First-principles data

| Formula | Case | Theory | Remark | Result |
|---|---|---|---|---|
| amorphous InGaZnO4 of low density (5.24 g/cm³) | In atom (bonded to 5 O and 1 H; to 6 O without the defect; 1.86 Å from the defect) at interstitial H (charge -1; as H on metal; nearest metals Zn at 1.8 Å, In at 1.9 Å, In at 2.8 Å, Ga at 2.8 Å and In at 3.1 Å) | r²SCAN | such values missed their lab check, which had only other elements; a learned potential made the glass; usually not the lowest form at this charge | C_Q (e²qQ/h) of ¹¹⁵In -270 MHz; quadrupole asymmetry parameter η 0.56 |
| amorphous In2O3 | In atom (bonded to 6 O; 3.56 Å from the defect) at interstitial H (charge -1; as a hydroxyl; nearest metals In at 2.3 Å, In at 2.6 Å, In at 2.7 Å, In at 2.8 Å and In at 3.0 Å) | HSE06 on r2SCAN geometries | such values missed their lab check, which had only other elements; a learned potential made the glass; it may ionize in a larger cell; metals trap two of the electrons, and in HSE06 such forms are almost never as stable as charge +1; includes a lasting rearrangement of the glass | C_Q (e²qQ/h) of ¹¹⁵In 331 MHz |
| amorphous InGaZnO_x (In/Ga/Zn molar ratio 10/1/1) | In atom (bonded to 5 O; 2.91 Å from the defect) at interstitial H (charge +1; as a hydroxyl; nearest metals Zn at 2.2 Å, In at 2.5 Å, In at 2.6 Å, In at 2.7 Å and In at 2.9 Å) | HSE06 on r2SCAN geometries | such values missed their lab check, which had only other elements; a learned potential made the glass | C_Q (e²qQ/h) of ¹¹⁵In 210 MHz |
| amorphous InGaZnO_x (In/Ga/Zn molar ratio 4/1/1) | In atom (with a share of the trapped electrons; neighbours O at 2.22, 2.26, 2.30, 2.34 and 2.35 Å; nearest metal Zn at 2.60 Å; 2.82 Å from the defect) at interstitial H (charge -1; as a hydroxyl; nearest metals Zn at 2.5 Å, In at 2.8 Å, In at 2.8 Å, Ga at 3.0 Å and Ga at 3.1 Å) | LAK on r2SCAN geometries | such values missed their lab check, which had only other elements; a learned potential made the glass; it may ionize in a larger cell; metals trap two of the electrons, and in HSE06 such forms are almost never as stable as charge +1 | C_Q (e²qQ/h) of ¹¹⁵In -285 MHz; quadrupole asymmetry parameter η 0.67 |
| amorphous In-Ga-O with In:Ga = 3:1 | In atom (bonded to 6 O; 2.76 Å from the defect) at an O vacancy holding two H (charge 0; as two H on metals; the missing O was bonded to 3 In; nearest metals In at 1.9 Å, In at 2.1 Å, In at 2.1 Å, In at 3.7 Å and In at 3.7 Å) | r²SCAN | such values missed their lab check, which had only other elements; a learned potential made the glass | C_Q (e²qQ/h) of ¹¹⁵In -196 MHz; quadrupole asymmetry parameter η 0.73 |
| amorphous InGaZnO_x (In/Ga/Zn molar ratio 2/1/1) | In atom (bonded to 6 O at 2.13 to 2.32 Å), melt-quench model no. 6, without defects | r²SCAN | such values missed their lab check, which had only other elements; a learned potential made the glass | C_Q (e²qQ/h) of ¹¹⁵In 149 MHz; quadrupole asymmetry parameter η 0.71 |
| amorphous InGaZnO_x (In/Ga/Zn molar ratio 5/1/3) | In atom (bonded to 5 O at 2.04 to 2.20 Å), melt-quench model no. 4, without defects | LAK on r2SCAN geometries | such values missed their lab check, which had only other elements; a learned potential made the glass | C_Q (e²qQ/h) of ¹¹⁵In 408 MHz |
| amorphous In-Ga-O with In:Ga = 1:1 | In atom (bonded to 6 O; to 5 O without the defect; 2.75 Å from the defect) at an O vacancy holding two H (charge +2; as one H on metal and a hydroxyl; the missing O was bonded to 2 In and 1 Ga; nearest metals Ga at 1.9 Å, In at 2.3 Å, In at 2.3 Å, Ga at 3.6 Å and In at 3.7 Å) | LAK on r2SCAN geometries | such values missed their lab check, which had only other elements; a learned potential made the glass | C_Q (e²qQ/h) of ¹¹⁵In 315 MHz |